Calculated properties

Within r2SCAN on HSE06 geometries, a palladium substitutional on titanium in tetragonal SrTiO3 (space group I4/mcm) (net charge -2, total spin 1, approximate point group Ci) (remark: some of the distortion may be the host's own) is found to have a net spin on all the O atoms of 0.52 electrons, a net spin on all the Pd atoms of 1.31 electrons, a net spin on all the Sr atoms of -0.01 electrons and a net spin on all the Ti atoms of 0.19 electrons.